DFT results

r²SCAN+rVV10 run on OH-terminated amorphous HfO2 (6.7 OH nm⁻²), Cl atom (in Cl3Hf; bonded to Hf; one of 2 alike) of the adsorbed product of the step O-H* + HfCl4 → O-HfCl3* + HCl, 0.84 nm⁻² coverage (remark: one small patch, and a learned potential made the glass; the product may have lower forms) finished: d(Cl–Hf) = 2.35 Å, height relative to the topmost heavy atom of the surface before adsorption = 2.6 Å
r²SCAN+rVV10 run on Ru(0001), with a quarter layer of O in hcp hollows (2×2), Cl atom (bonded to Hf, and to 2 Ru of the surface) of intact adsorbed HfCl4, coverage 0.99 per nm² finished: d(Cl–Hf) = 2.47 Å, Cl–Ru(surf) bond length = 2.76 Å, height relative to the topmost heavy atom of the surface before adsorption = 1.3 Å